Calculated properties

Q: What does OFR2 give for an antimony atom occupying a germanium lattice site (site 3 of 3) in Ge$_{5}$Si$_{3}$ (P$\bar{4}$m2, tetragonal) (1 out of 20)?
A: The calculated maximum bandgap in the neighbourhood of the Fermi energy is 0.555 eV and the calculated energy separation between the highest filled and lowest empty states is 0.000 eV.

Q: What does MACE-MPA-0 (machine-learned potential) give for the (100) face of AgCd$_{2}$AlO$_{4}$ (I$\bar{4}$2m, tetragonal) (7.6 Å slab)?
A: The γ$_{surf}$ is 1.03 J m-2.

Q: What does r²SCAN give for RhAl$_{4}$Ge (I4$_{1}$/amd, tetragonal)?
A: The a-axis length is 5.967 Å, the cell length c is 11.76 Å, the theoretical density is 4.495 g cm⁻³, the mean nearest-neighbour (NN) spacing is 2.522 Å and the shortest interatomic distance is 2.496 Å.

Q: What does PBEsol+D3(BJ) give for LiF$_{2}$H (R$\bar{3}$m, rhombohedral)?
A: The ΔH$_{f}$ is -2.37 eV per atom.
As measured, LiF2H (R-3m) has a formation enthalpy of -938.05 kJ/mol.

Task: estimate the r²SCAN result for a neutral Bi-on-Sn antisite in Ba3Sn2BiO9 (P-3m1) (30-atom cell).
Answer: DOS within ~0.4 eV of E$_{F}$ 0.081 states/eV per atom

Q: What does HSE give for K substituting for La (next to 6 La and 6 Sc) in La2Sc (R32) (1 in 16)?
A: The DOS within ~0.4 eV of E$_{F}$ is 1.240 states/eV per atom.

Q: What does optPBE-vdW give for the (11$\bar{2}$0) face of B$_{4}$P$_{3}$As (P3m1, trigonal) (4.8 Å slab) (remark: doubtful: it includes the strain energy of another functional's geometry)?
A: The γ$_{surf}$ is 1.66 J m-2.

Task: estimate the r²SCAN+rVV10 result for a cadmium atom occupying an indium lattice site (site 1 of 2) in ThIn$_{2}$PbTe$_{4}$ (P2/m, monoclinic) (1 out of 8).
Answer: energy of substitution 0.75 eV